Calculated properties

r2SCAN predicts that Sn₃Pt₂IrY₃ [P6̄2m] has a Re(ε) at 633 nm of 11 and a dielectric loss factor ε″ at 633 nm wavelength of 19.
r²SCAN with spin–orbit coupling predicts that Bi₂Se₂Cl₇ [P4/n] has a spin splitting ΔEVB of 0.00 meV, a spin-splitting parameter α of the valence band of 0.00 eV Å, a spin-orbit-induced spin splitting in the conduction band of 0.00 meV and a coefficient α of the linear-in-k spin splitting in the conduction band of 0.00 eV Å.
r2SCAN predicts that AlGa₂Ni₉ [P4/mmm] has a width of the hyperbolic region of 0.00 eV and a mean imaginary dielectric constant ε₂ due to interband transitions at wavelengths of 800 to 2500 nm of 52.
r2SCAN gives RuZnCsF₆ [Imma] a mean atomic volume of 16 Å^3/atom.